DFT results

Q: What does HSE give for an In_Hf-In_Hf pair in monoclinic HfO2 in P21/c (charge -1, spin 1/2, about C1 symmetry, nucleus: Hf with 7 O at 2.04 to 2.22 Å, 2.12 Å from the atom with the most spin) (remark: this charge is never the stable one; the isotropic part lacks core polarization)?
A: The ¹⁷⁷Hf principal hyperfine coupling constant (smallest in magnitude) is -18.9 MHz, the principal component of A(¹⁷⁷Hf) with the second-largest magnitude is -19.8 MHz and the largest-magnitude principal value of the ¹⁷⁷Hf hyperfine tensor is -21.7 MHz.